Calculated properties

Compound; Symmetry; System; Theory; Remark; Result
ZrRh₃Zn₂; P3̄m1; (101̄0) surface plane, d_slab = 11.3 Å; GGA-PBEsol; -; density of states within about 0.2 eV of the Fermi level 0.452 states/eV per atom
PuPt2Si2; P4/nmm; -; DFT-LDA; not the ground state; "density of states within about 0.2 eV of the Fermi level 2.344 states/eV per atom; spin polarisation near the Fermi level 77.48 %; largest spin moment on one atom 4.909 μB"
Pd₂AuZn; -; (110)-oriented slab, ~9 Å thick; vdW-DF3-opt2; -; density of states within about 0.2 eV of the Fermi level 0.257 states/eV per atom
IrCoGe₂; Fm3̄m; (110) surface plane, d_slab = 4.2 Å; HSE; -; "density of states within about 0.2 eV of the Fermi level 0.408 states/eV per atom; spin polarisation near the Fermi level -8.26 %; largest spin moment on one atom 1.914 μB"
Hf₃Si; I4/mmm; -; SCAN+rVV10; -; "density of states within about 0.2 eV of the Fermi level 0.701 states/eV per atom; mean Fermi velocity 3.748 10⁵ m/s"
Zr₃Ni₂Si₄; C2/m; -; r2SCAN-L; -; density of states within about 0.2 eV of the Fermi level 0.392 states/eV per atom
Mn4Fe2PtNi3; P4mm; (110) surface, 4.0 Å film; GGA-PBEsol; -; "density of states within about 0.2 eV of the Fermi level 0.792 states/eV per atom; spin polarisation near the Fermi level -11.18 %; largest spin moment on one atom 3.894 μB"
RhPdZnAl; P4mm; (110) surface plane, d_slab = 6.4 Å; HSE; -; density of states within about 0.2 eV of the Fermi level 0.285 states/eV per atom